First-principles data

DFT (PBEsol) run on stannite-type Cu2HgGeS4, Si_{Hg} center, 1 in 4 finished: substitution energy = 0.53 eV